First-principles data

With r²SCAN, we obtain for Ta18N29 [Amm2, no. 38] a calculated density of 9.91 g/cm^3, an energy of cohesion of 7.23 eV/atom and a total density of states (TDOS) at E_F of 0.141 per eV per atom.
With r2SCAN+rVV10, we obtain for SiTeS [P21/c, no. 14] an average volume per atom of 29.1 Å^3/atom.